DFT results

ωB97M-V//ωB97X-D3(BJ) run on I⁺ fragment ion production via e⁻ + CF2BrI → CF2Br + I⁺ + 2e⁻ in the gas phase finished: thermochemical threshold energy at 0 K = 12.35 eV
PBE0-D3(BJ)//ωB97X-D3(BJ) run on the gas-phase dissociative electron attachment e⁻ + Rh(hfac)(CO)2 → Rh(CO)2⁻ + hfac, hfac: hexafluoroacetylacetonato (remark: not checked against measurements) finished: thermochemical threshold energy at 0 K = 2.32 eV
PBE0-D3(BJ)//ωB97X-D3(BJ) run on the gas-phase dissociative electron attachment e⁻ + CuCl(PH3) → Cu(PH3) + Cl⁻ (remark: not checked against measurements) finished: thermochemical threshold energy at 0 K = 1.38 eV
PBE0-D3(BJ)//ωB97X-D3(BJ) run on gas-phase dissociative ionization e⁻ + SbCl2(NHMe) → SbCl(NHMe)⁺ + Cl + 2 e⁻ (remark: not checked against measurements) finished: thermochemical threshold energy at 0 K = 10.51 eV
ωB97M-V//ωB97X-D3(BJ) run on gas-phase DEA pathway from Rh(OH)2 to the fragment anion OH⁻ and its neutral counterpart Rh(OH) (remark: not checked against measurements) finished: thermochemical threshold energy at 0 K = 1.52 eV
ωB97M-V//ωB97X-D3(BJ) run on reaction TiCl4(NH3)(g) + e⁻ → TiCl4(g) + NH3⁺(g) + 2e⁻ (remark: not checked against measurements) finished: thermochemical threshold energy at 0 K = 10.78 eV
B2GP-PLYP-D3(BJ)//ωB97X-D3(BJ) run on electron-attachment-induced cleavage of vapor-phase GaBr2 into neutral GaBr and the atomic bromine anion (remark: not checked against measurements) finished: thermochemical threshold energy at 0 K = -1.67 eV
ωB97M-V//ωB97X-D3(BJ) run on the gas-phase dissociative ionization e⁻ + MoMe(CO)2 → MoMe(CO) + CO⁺ + 2 e⁻ (remark: not checked against measurements) finished: thermochemical threshold energy at 0 K = 15.68 eV
B2GP-PLYP-D3(BJ)//ωB97X-D3(BJ) run on dissociative electron attachment to gas-phase GeH2(OH2) giving GeH(OH2)⁻ (a weakly bound complex of fragments) + H (remark: not checked against measurements) finished: thermochemical threshold energy at 0 K = 1.85 eV
B2GP-PLYP-D3(BJ)//ωB97X-D3(BJ) run on process e⁻ + NiCl2(NH3) → NiCl2⁻ + NH3 (DEA, gas phase) (remark: not checked against measurements) finished: thermochemical threshold energy at 0 K = -2.20 eV
r2SCAN-D4//ωB97X-D3(BJ) run on the gas-phase dissociative electron attachment e⁻ + SiH(NEt2)2 → Si(NEt2)2 + H⁻ (remark: not checked against measurements) finished: thermochemical threshold energy at 0 K = 1.41 eV
ωB97M-V//ωB97X-D3(BJ) run on process e⁻ + Ru(CO)3(N2) → Ru(CO)2(N2)⁻ + CO (DEA, gas phase) (remark: not checked against measurements) finished: thermochemical threshold energy at 0 K = 0.29 eV